First-principles data

gas-phase reaction Zr(NMe2)3(dmp) → Zr(NMe2)3 + dmp, dmp: 3-dimethylaminopropyl by a collision-limit estimate on ωB97M-V//PBE0-D3(BJ) (remark: not checked against measurements) => log10 of an upper bound on the high-pressure rate constant in s⁻¹ (200 °C) -16.6, log10 of an upper bound on the high-pressure rate constant in s⁻¹ (300 °C) -10.0, log10 of an upper bound on the high-pressure rate constant in s⁻¹ (400 °C) -5.3
the gas-phase reaction GaMe(OMe)2 → GaMe(OMe) + OMe by a collision-limit estimate on r²SCAN-D4//PBE0-D3(BJ) (remark: not checked against measurements) => log10 of an upper bound on the high-pressure rate constant in s⁻¹ (200 °C) -19.7, log10 of an upper bound on the high-pressure rate constant in s⁻¹ (300 °C) -12.9, log10 of an upper bound on the high-pressure rate constant in s⁻¹ (400 °C) -8.2